W4C3 (R-3m) by vdW-DF-cx -> density of states within about 0.2 eV of the Fermi level 0.480 states/eV per atom
PdCo$_{3}$Ni$_{3}$ (R3m, no. 160) by BEEF-vdW -> density of states within about 0.2 eV of the Fermi level 1.170 states/eV per atom, spin polarisation near the Fermi level -72.99 %, largest spin moment on one atom 1.793 μB